[r2SCAN meta-GGA] ordered Ba0.5Ca0.5SnSb2 [Pm, No. 6]: density ρ = 5.53 g/cm^3, E_compound − E_competing phases = 56 meV atom⁻¹, energy of cohesion = 3.18 eV per atom, N(E_F) = 0.19 per eV per atom
[r2SCAN meta-GGA] FeInAsO [P4/nmm, No. 129]: density ρ = 6.88 g/cm^3, energy of cohesion = 3.80 eV per atom, N(E_F) = 0.136 per eV per atom
[r2SCAN meta-GGA] Zn2HfGeO6 [Pbca, No. 61]: density ρ = 6.26 g/cm^3, E_compound − E_competing phases = 63 meV atom⁻¹, energy of cohesion = 5.33 eV per atom
[r2SCAN meta-GGA] BaGa2TiO6 [R3m], no spin: density ρ = 5.94 g/cm^3, energy of cohesion = 5.67 eV per atom
[r2SCAN+U] ZrTi2O5 [C2/c, No. 15]: density ρ = 4.66 g/cm^3, E_compound − E_competing phases = 50 meV atom⁻¹
[r2SCAN meta-GGA] Cu5GaO4 [R-3m, No. 166]: density ρ = 6.42 g/cm^3, E_compound − E_competing phases = 77 meV atom⁻¹, energy of cohesion = 4.20 eV per atom
[r2SCAN meta-GGA] CrO3 [Ama2]: density ρ = 2.82 g/cm^3, E_compound − E_competing phases = 38 meV atom⁻¹, energy of cohesion = 4.64 eV per atom; vs observed: density 2.8 g/cm³, cohesive energy 1733.6 kJ/mol, or 4.4919 eV per atom (298.15 K, atomisation enthalpy at 298 K)
[r2SCAN meta-GGA] CoBe3 [Fm-3m, No. 225]: density ρ = 4.35 g/cm^3, E_compound − E_competing phases = 86 meV atom⁻¹, energy of cohesion = 4.17 eV per atom, N(E_F) = 0.41 per eV per atom
[r2SCAN+U] CoGa2TiO6 [Pnnm, No. 58]: density ρ = 5.44 g/cm^3
[r2SCAN meta-GGA] ordered Sc0.5Al0.5NbN2 [P-3m1, No. 164]: density ρ = 6.43 g/cm^3, E_compound − E_competing phases = 65 meV atom⁻¹, energy of cohesion = 6.57 eV per atom
[r2SCAN+rVV10] BiGaO3 [Pc, No. 7]: density ρ = 8.45 g/cm^3, E_compound − E_competing phases = 16 meV atom⁻¹, energy of cohesion = 4.53 eV per atom
[r2SCAN meta-GGA] MnPd5As [P4/mmm, No. 123]: density ρ = 10.09 g/cm^3, E_compound − E_competing phases = -37 meV atom⁻¹, energy of cohesion = 4.25 eV per atom, N(E_F) = 0.24 per eV per atom